First-principles data

Sb₂S₃ (101) (Pnma) with a HoMg (110) (Pm3̄m) overlayer, fit 2 by r2SCAN+rVV10 → shortest nearest-neighbour distance across the interface 2.46 angstrom, dipole-induced potential shift at the interface -1.76 eV